Calculated properties

* hexagonal Mo3 S8 Sn1 (P-6m2): SCAN DOS near E_F (about ±0.4 eV) 0.057 states/eV per atom
* hexagonal Mo3 S8 V1 (P-6m2), Br on the S site (Br_{S}) (site 2 of 4), 12.5% Br-doped: r2SCAN (remark: doubtful) DOS near E_F (about ±0.4 eV) 0.082 states/eV per atom
* CuPt-ordered InGaSb₂, Sn on the In site (Sn_{In}), 25% Sn-doped: r2SCAN DOS near E_F (about ±0.4 eV) 0.178 states/eV per atom
* Ag5CdSn2 (Pmm2), Hg substituting for Cd, 1 in 4: r2SCAN+D3(BJ) DOS near E_F (about ±0.4 eV) 0.260 states/eV per atom
* TiSnSe (P3m1), In substituting for Sn, 25% In: PBE DOS near E_F (about ±0.4 eV) 0.617 states/eV per atom
* hexagonal Mo1 Nb1 Se4 (P-6m2), Cl on the Se site (Cl_{Se}) (next to 3 Nb), 6.25% Cl-doped: rev-vdW-DF2 DOS near E_F (about ±0.4 eV) 0.301 states/eV per atom
* CsCl-type ruthenium monosilicide (Pm-3m): rSCAN DOS near E_F (about ±0.4 eV) 0.128 states/eV per atom
* MoZrS4 (P-6m2): r2SCAN+rVV10 DOS near E_F (about ±0.4 eV) 0.158 states/eV per atom